Computed values

Q: What does PET-OMat-S (machine-learned potential) give for tetragonal AlCr₅ [P4/mmm]?
A: The V/N is 12.5 Å3/atom.

Q: What does HISS give for a S substitutional on O (5-fold site) in Ruddlesden–Popper NaO₄PrTi (with 12.5% sulfur)?
A: The net spin magnetic moment per cell is 4 μB and the highest spin magnetic moment among all atomic sites is 1.932 μB.

Q: What does DFT-LDA give for orthorhombic Mo₈NbW₃ [Cmmm]?
A: The N(E) within ~0.4 eV of EF is 0.570 states/eV per atom.

Q: What does r²SCAN+D3(BJ)-ATM give for a P substitutional on S (next to 2 In and 1 Sc) in monoclinic InS₃Sc [Cc] (1/18 substitution) (remark: doubtful: it includes the strain energy of another functional's geometry)?
A: The substitutional energy is 2.63 eV.

Task: estimate the GGA-PBEsol result for a N substitutional on S in rhombohedral AuS₂Ta₁₄ [R3̄] (1/4 substitution).
Answer: N(E) within ~0.4 eV of EF 0.714 states/eV per atom

Task: estimate the PBEsol+D3 result for rhombohedral ordered BaSe₀.₅Te₀.₅ [R3̄m].
Answer: calculated energy gap 2.05 eV

Q: What does GGA-PBEsol give for a L10 PtV(101) slab (thickness t = 11.0 Å)?
A: The specific surface energy is 2.49 J/m2.

Task: estimate the GGA-PBEsol result for an Ag substitutional on Ir in rhombohedral Ir₃La₂Mn [R3̄m] (1/12 substitution).
Answer: N(E) within ~0.4 eV of EF 0.707 states/eV per atom, degree of spin polarisation around EF -8.07 %, net spin magnetic moment per cell 11.39 μB and highest spin magnetic moment among all atomic sites 2.948 μB

Q: What does HSE06 hybrid DFT give for a neutral vacancy on the P sublattice (site 1 of 2) in monoclinic ordered AlP₀.₆As₀.₄ [C2] (30-site supercell)?
A: The mean outward NN displacement Δr around the defect is -0.216 Å and the maximum host-atom displacement Δr_max is 0.298 Å.

Task: estimate the SevenNet-0 (machine-learned potential) result for a neutral O vacancy (site 4 of 4) in Lu2TaNbO8 [P2] (24-atom cell, from the pure elements).
Answer: formation enthalpy 6.32 eV

Q: What does HSE12 give for trigonal Ca₃Ge₂In₄ [P31m]?
A: The N(E) within ~0.4 eV of EF is 0.295 states/eV per atom.

Task: estimate the GGA-PBEsol result for hexagonal Co₂RuSc₃Sn₃ [P6̄2m].
Answer: incompressibility 127 GPa

Experiment gives bulk LaCoO3 (R-3c) a band gap of 0.3 eV.
Task: estimate the HSE06 hybrid DFT result for the (001) facet of orthorhombic lanthanum cobaltite (LaCoO₃) [Pnma] (thickness t = 5.4 Å).
Answer: calculated energy gap 2.66 eV

Task: estimate the HSE12 result for a neutral vacancy on the O sublattice (next to 2 Bi) in cubic Ba₄Bi₃FeO₁₂ [Im3̄m] (40-site supercell).
Answer: highest spin magnetic moment among all atomic sites 4.152 μB

Q: What does HSE06 hybrid DFT give for Mg substituting for Pd in MnP-type PdSi [Pnma] (1 in 16)?
A: The N(E) within ~0.4 eV of EF is 0.240 states/eV per atom.

Q: What does SOGGA give for a neutral Tl vacancy in Rb2KTlI4 [P2/m] (32-atom cell, from the pure elements) (remark: doubtful: it includes the strain energy of another functional's geometry)?
A: The formation enthalpy is 2.02 eV.